Y on N's site in free-standing monolayer h-BN | r2SCAN+rVV10 + SOC (remark: the electrons may not be bound; the same atoms are lower as another defect; its spin or shape changed in this method; such values missed their lab check) | (0/-) defect level above the top of the valence band: 4.03 eV | ε(0/-1) vs. vacuum: -2.01 eV
Ge-Si bond-breaking step in wet etching of SiGe (modeled by the GeF₃-SiH₃ cluster) by liquid water, pure water, 3 explicit water molecules added, via the associative pathway | r2SCAN-D4/SMD//B3LYP-D4 (remark: this method missed its lab check; ωB97M-V's barriers for Ge and SiGe are far above those from measured etch rates) | Gibbs free energy of activation ΔG‡ at 25 °C for the greatest climb from the reactants or any previously reached minimum: 159.8 kJ mol⁻¹ | log10(k_Eyring/s⁻¹) per bond at 25 °C in pure water: -15.2
an isolated pair of neutral Y and Sb atoms, lowest electronic state found, spin-unrestricted | scalar-relativistic MP2 (remark: less sure, as one determinant describes the pair poorly; unlike r2SCAN's) | net number of unpaired electrons at 1.6 Å: 0.00
non-crystalline In–Ga–Zn oxide with [In]:[Ga]:[Zn] = 2:3:1, O atom (bonded to 2 Ga and 1 Zn; 2.67 Å from the defect) at an O vacancy holding one H (charge -1; as H on metal; the missing O was bonded to 1 In and 2 Ga; nearest metals Ga at 1.8 Å, Ga at 1.8 Å, In at 2.1 Å, Ga at 3.6 Å and Ga at 3.6 Å) | r2SCAN meta-GGA (remark: such values missed their lab check; a learned potential made the glass; it may ionize in a larger cell; metals trap two of the electrons, and in HSE06 such forms are almost never as stable as charge +1) | ¹⁷O QCC (C_Q): 5.75 MHz | EFG asymmetry parameter η: 0.14
underdense amorphous InGaZnO₄ of density 5.24 g/cm³, Ga atom (bonded to 4 O; 1.99 Å from the defect) at an O vacancy (charge +2; the missing O was bonded to 1 In and 2 Ga; nearest metals Ga at 1.9 Å, Ga at 2.0 Å, In at 2.6 Å, In at 3.0 Å and Zn at 3.5 Å) | HSE06 on r2SCAN geometries (remark: such values missed their lab check; a learned potential made the glass) | gallium-71 quadrupolar coupling C_Q: 21.4 MHz
pair of bare Mo(110) and, as its reference, amorphous SiO₂ with 4.1 OH/nm², initial uptake of trimethylgallium with no inhibitor, precursor partial pressure 10 Pa | transition-state theory on optB88-vdW//r2SCAN+rVV10 (no better than guessing on published processes) (remark: r2SCAN+rVV10 missed its lab check on sticking probabilities; first steps on ideal surfaces, not a film's selectivity; one patch of a glass that a learned potential made; the slab has a lower form; this approach missed its lab check on selectivity; uptake on Mo(110) may be too high) | log10 of the relative uptake rate on Mo(110) versus SiO₂ at 150 °C: 0.1 | log10 of the relative uptake rate on Mo(110) versus SiO₂ at 250 °C: 0.7 | log10 of the relative uptake rate on Mo(110) versus SiO₂ at 350 °C: 1.3
bare Si(100) p(2x2) slab with tilted dimers, one impact of a neutral 50 eV Ar atom, incident along the normal, on a line that passes 1.79 Å from Si at the top and 0.84 Å from Si 1.4 Å below the top, slab at 0 K, at the moment of the greatest force on the projectile | PBEsol on r2SCAN geometries (remark: not checked against measurements; one trajectory, not a mean) | potential energy U, with U = 0 for the slab at rest and the projectile infinitely far away: 14.68 eV
unimolecular decomposition of SbFCl(g) to SbCl(g) and F(g) | PBE0-D3(BJ)//ωB97X-D3(BJ) (remark: not checked against measurements) | bond dissociation energy at 0 K: 4.25 eV
gaseous TiMe3, name: trimethyltitanium | r2SCAN-D4//ωB97X-D3(BJ) (remark: not checked against measurements) | IP_vert: 7.14 eV | adiabatic ionization energy: 6.77 eV | vertical first electron affinity: 0.21 eV
Hf₀.₅Zr₀.₅O₂ in the tetragonal P42/nmc structure with Tb replacing 12.5% of the cations, charge-balanced by vacancies on 3.12% of the O sites, no applied stress, one SQS realization with cell contents Hf₁₄Zr₁₄Tb₄O₆₂ | r2SCAN meta-GGA (remark: the same calculation in r2SCAN+rVV10 missed its lab check; the tetragonal cell is distorted, and is tetragonal only on average; nearer to cubic than to tetragonal) | mean static dielectric constant at fixed strain: 33.5 | ε_min^S (static, smallest principal value): 26.1 | intermediate principal clamped static permittivity ε^S: 33.5 | largest principal static relative permittivity ε^S: 40.8
gaseous BOI, name: iodooxoboron | B2GP-PLYP-D3(BJ)//ωB97X-D3(BJ) (remark: not checked against measurements) | IP_vert: 10.98 eV | adiabatic ionization energy: 10.92 eV | AEA: 0.68 eV | anion VDE: 2.27 eV
non-crystalline In–Ga–Zn oxide with [In]:[Ga]:[Zn] = 1:3:2, O atom (bonded to 1 In, 1 Ga and 1 Zn; 3.00 Å from the defect) at an O vacancy (charge 0; the missing O was bonded to 2 In and 1 Ga; nearest metals Ga at 1.6 Å, In at 1.7 Å, In at 2.2 Å, Zn at 2.7 Å and Ga at 2.7 Å) | HSE06 on r2SCAN geometries (remark: such values missed their lab check; a learned potential made the glass) | ¹⁷O QCC (C_Q): 3.68 MHz
the gas-phase dissociation YMeCl2 → YCl2 + CH3 | PBE0-D3(BJ)//ωB97X-D3(BJ) (remark: not checked against measurements) | bond dissociation energy at 0 K: 2.82 eV
amorphous In-Zn oxide (In:Zn = 1:3), In atom (bonded to 5 O at 2.12 to 2.25 Å), defect-free, quenched sample 3 | r2SCAN meta-GGA (remark: such values missed their lab check, which had only other elements; a learned potential made the glass) | ¹¹⁵In quadrupole coupling C_Q (eQV_zz/h): 90 MHz | EFG asymmetry parameter η: 0.72
gas-phase dissociation InF3(OMe2)⁺ (in loosely held pieces) → InF3⁺ + Me2O | ωB97M-V//ωB97X-D3(BJ) (remark: not checked against measurements) | energy change on dissociation at 0 K: 3.72 eV
clean Mo(110) surface, surface Mo atom (bonded to 10 Mo, and to 2 C and Co of the adsorbate; 0.1 Å below the adsorbate-free surface's top heavy atom) beside intact adsorbed CoCp(CO)2, adsorbed at an areal density of 0.89/nm² | PBEsol ΔSCF on r2SCAN+rVV10 geometries (remark: its lab check passed, but had no case like this) | Mo 3d5/2 binding energy (referenced to the Fermi level, calibrated to one measured line): 227.48 eV | Mo 3d5/2 BE shift from the substrate signal: -0.42 eV
isolated system of one neutral chlorine atom and one neutral rhodium atom, lowest electronic state found, unrestricted calculation | scalar-relativistic ωB97M-V (remark: unlike r2SCAN's) | net number of unpaired electrons at 0.35 Å: 0.00 | net number of unpaired electrons at 1 Å: 0.00
unsupported MgO(100) film (NaCl structure, Fm-3m, 8 cation layers), cell: 2×2, cell area: 35 Å², HF uptake: 4 per face per cell | r2SCAN+rVV10 (remark: not checked against measurements; it may have no barrier to the lower form; sensitive to the arrangement of H; only metastable) | average bond length d_avg in cation layer 1 counted from the side where the vacuum level is higher: 2.046 Å | average bond length d_avg in cation layer 2 counted from the side where the vacuum level is higher: 2.076 Å | average bond length d_avg in cation layer 3 counted from the side where the vacuum level is higher: 2.097 Å | average bond length d_avg in cation layer 4 counted from the side where the vacuum level is higher: 2.093 Å | average bond length d_avg in cation layer 5 counted from the side where the vacuum level is higher: 2.094 Å | average bond length d_avg in cation layer 6 counted from the side where the vacuum level is higher: 2.095 Å
hydroxylated monoclinic ZrO₂(-111) surface (4.5 bridging OH/nm²), O atom (in C2F3O2; bonded to C, and to Zr of the surface) of reacted CF3COOH (split into C2F3O2 (on Zr) and H (on O)), adsorbed at an areal density of 0.75/nm² | r2SCAN on r2SCAN+rVV10 geometries (remark: other products may be lower) | ground-state Bader charge of O: -1.27 e | net Bader charge of the core-ionized oxygen atom, core-hole charge included: -0.73 e | Bader electron gain ΔN of the adsorbate in response to core ionization (overestimates the transferred charge): 0.18
gaseous GaBr3(C2H4) | PBE0-D3(BJ) | molecular dipole moment: 3.71 D | HOMO energy level: -8.21 eV | computed ΔE_HOMO-LUMO: 6.38 eV | zero-point energy (ZPE): 147.5 kJ mol⁻¹ | S° at T = 298 K: 442 J/(mol K) | harmonic wavenumber of the strongest infrared band: 1044 cm⁻¹
Cl⁺ fragment ion production via e⁻ + ZrF₃Cl → ZrF₃ + Cl⁺ + 2e⁻ in the gas phase | CCSD(T)//ωB97X-D3(BJ) (remark: not checked against measurements) | thermochemical onset at 0 K: 17.98 eV
adsorption structure of H₂O on bare, non-hydroxylated m-HfO₂(001), coverage 0.95 per nm², reacted: split into OH (on Hf) and H (on O), 1 O-H bond opened | HSE06-D3//r2SCAN+rVV10 (remark: the surface is metastable, as it has a lower form; other products may be lower) | adsorption energy of the reacted state relative to the gas-phase molecule (negative if exothermic): -2.52 eV
gaseous NiHBr⁺, doublet, rearranged, cation of: bromohydridonickel | ωB97X-D3(BJ) | harmonic wave number ν̃ of vibration 1 of 3 in order of increasing energy: 192 cm⁻¹ | harmonic wave number ν̃ of vibration 2 of 3 in order of increasing energy: 510 cm⁻¹ | harmonic wave number ν̃ of vibration 3 of 3 in order of increasing energy: 2627 cm⁻¹
HfO₂ on InGaZn₄O₇ (both amorphous), O atom (bonded to 3 Zn at 1.92 to 2.22 Å and 1 Hf at 2.17 Å; 3.3 Å from the defect's centre; 1.2 Å into the amorphous InGaZn4O7 from the interface) at an O vacancy with added 2 H (charge +2; 0.1 Å into the amorphous InGaZn4O7 from the interface) in a stack | HSE06 ΔSCF (remark: atoms' shifts narrowly missed their lab check; one small model of the interface; includes a wider rearrangement of the stack) | oxygen 1s binding energy minus its average over the interior of the amorphous InGaZn₄O₇ lacking the defect: 0.31 eV
4H-SiC, Sc_Si defect, most stable configuration of each charge state | r2SCAN meta-GGA (remark: not checked against measurements) | (0/-) defect level above the top of the valence band: 0.25 eV | pressure coefficient of the energy separation from the VBM up to the (0/-1) level: 3 meV/GPa | d(E_C − E_T)/dp, 0/-1 level: -1 meV/GPa [expt.: SiC (phase not stated): defect level above the valence band 0.5 eV (for Sc, acceptor, thermal activation energy at low concentration)]
2H-MoTe₂ (No. 194), Si_Mo defect | DD-RSH-CAM | 0–0 transition energy for hole capture starting from charge state -1: 0.59 eV | reorganisation energy λ for hole capture by a centre of charge -1: 0.09 eV | average phonon energy ⟨ħω⟩ for hole trapping at a defect of charge -1: 14 meV | lower bound on the Huang–Rhys factor S for hole capture in charge state -1: 6.5 | classical barrier ΔE_b for non-radiative hole capture in the -1 charge state: 0.66 eV | emission peak energy for radiative hole capture in charge state -1: 0.50 eV
ordered Sc₀.₁₂₅Al₀.₈₇₅N (No. 8), Znᵢ defect, alloy with ordered site occupancies | HSE06 hybrid DFT (remark: a lower state may be missing; not converged with the cell's size; a charge may not be stable; the host's gap may be too narrow; this method missed its lab check) | (0/-) defect level above the top of the valence band: 5.14 eV | (0/-) defect level below the bottom of the conduction band: 0.23 eV
metal-insulator-metal structure with Mo(110) electrodes and an amorphous Al₂O₃ dielectric, O atom (bonded to 3 Al at 1.76 to 1.82 Å; 4.9 Å into the amorphous Al2O3 from the electrode's outer plane) in a stack | r2SCAN meta-GGA (remark: one small model of the interface; the stack has a lower, rebuilt form) | ground-state Bader charge of O: -1.73 e | core-hole-induced increase in on-site electron occupation for bands within about 1 eV of E_F: 0.00
the gas-phase dissociation WCl5(NHMe2) → WCl5 + HNMe2 | B2GP-PLYP-D3(BJ)//ωB97X-D3(BJ) (remark: not checked against measurements) | bond dissociation energy at 0 K: 1.44 eV
wet-etch reaction in which aqueous HF₂⁻ cleaves the Si-N bond of SiH₂(NH₂)-NHSiH₃ (a molecular model of polysilazane or H-rich nitride), explicit solvation by 3 further H2O, 1 mol dm⁻³ etchant, by an associative mechanism | ωB97M-V/SMD//B3LYP-D4 (remark: this method missed its lab check; probably overstates the barrier, as another protonated group would leave first; ωB97M-V's Si-N barriers are far below those from measured etch rates) | gas-phase electronic contribution to the activation free energy at 25 °C: 80.4 kJ mol⁻¹ | implicit solvation contribution to the free energy barrier at 25 °C: -38.9 kJ mol⁻¹ | ZPE part of the Gibbs barrier (25 °C): -3.3 kJ mol⁻¹ | thermal correction to ΔH‡ at 25 °C (ZPE not included): -1.2 kJ mol⁻¹ | ΔG‡ − ΔH‡ at 25 °C (entropic term, −TΔS‡): 4.7 kJ mol⁻¹
the aqueous cleavage of the Si-Ge bond of SiH2(GeH3)-GeH3 (a cluster model of SiGe) by OH⁻, 3 further explicit waters, etchant at 1 mol/L, associative path | PBE0-D3(BJ)/SMD//B3LYP-D4 (remark: this method missed its lab check; no saddle was found, so a constrained structure stands in for it; in ωB97M-V/SMD it lies below a neighboring minimum, so is no barrier from that side) | Gibbs free energy of TS2 (Si–Ge bond cleavage) relative to the separated reactants at 25 °C: 40.8 kJ mol⁻¹
zincblende BP (No. 216), Ti_B defect, 1×10²⁰ cm⁻³ defects in the +1 charge state, Ti displaced from the lattice site on relaxation, without phonon–carrier scattering | HSE06 (partly with r2SCAN force constants) + T-matrix and Boltzmann transport (remark: the same calculation in r2SCAN missed its lab check on dopants that give free carriers; from a small supercell, whose images affect the defect strongly) | lattice thermal conductivity at room temperature with a boundary scattering length of 20 nm: 24.6 W/(m·K) | lattice thermal conductivity at room temperature with a boundary scattering length of 100 nm: 49.3 W/(m·K) | lattice thermal conductivity at room temperature with a boundary scattering length of 1000 nm: 81.8 W/(m·K)